{"compound": "amorphous InGaZnO4 of low density (4.75 g/cm³)", "system": "Zn atom (bonded to 3 O; to 4 O without the defect; 3.26 Å from the defect) at an O vacancy holding two H (charge +2; as one H on metal and a hydroxyl; the missing O was bonded to 2 In and 1 Zn; nearest metals In at 2.0 Å, Zn at 2.5 Å, Zn at 2.8 Å, Zn at 3.7 Å and Ga at 4.0 Å)", "method": "r²SCAN", "remark": "not checked against measurements; a learned potential made the glass; includes a lasting rearrangement of the glass; without the cell's charged background, about 0.2 eV higher per unit of positive charge; with the core hole its sign may differ", "initial-state zinc 1s core-electron binding energy minus its mean value in the film without defects [eV]": 0.77, "defect-induced initial-state shift in the Zn 1s binding energy of the same atom [eV]": 1.05}
{"compound": "neutral Fe atom interacting with a neutral Mo atom in vacuum", "system": "lowest electronic state found, relative to the separate atoms", "method": "scalar-relativistic ωB97M-V", "remark": "not checked against measurements", "interaction energy at a separation of 2 Å [eV]": 0.117}
{"compound": "dehydrated a-SiO2 surface carrying free OH groups (1.4 per nm²) alongside strained, exposed Si atoms", "system": "Mg atom (in C5H5Mg; bonded to 5 C, and to O of the surface) of reacted MgCp2 (split into C5H5Mg (on O) and C5H5 (on Si)), coverage 0.69 per nm²", "method": "HSE06 ΔSCF on r2SCAN+rVV10 geometries", "remark": "its lab check passed, but had no case like this; one small patch, and a learned potential made the glass; the surface is metastable, as it has a lower form; its calibration, in a metal, may not carry over; other products may be lower", "binding energy Eb of the magnesium 2p3/2 level with respect to the vacuum level of the surface without adsorbates (calibrated to one measured line) [eV]": 57.18}
{"compound": "Na and Y co-doped wurtzite ZnO (4.17% and 4.17% of cation sites, respectively)", "system": "stress-free, one quasi-random Zn44Na2Y2O48 cell, single domain", "method": "HSE", "remark": "the same calculation in r2SCAN+rVV10 missed its lab check", "piezoelectric charge coefficient (d33) [pm/V]": 14.9, "piezoelectric charge coefficient (d31) [pm/V]": -6.7, "piezoelectric charge coefficient (d15) [pm/V]": -10.4, "effective thin-film piezoelectric constant d33,f, clamped in plane, along c [pm/V]": 7.52}